Simulation summary

r2SCAN+rVV10 run on Zr2HS3Cl3 (P1) finished: formation energy per atom = -1.6 eV/atom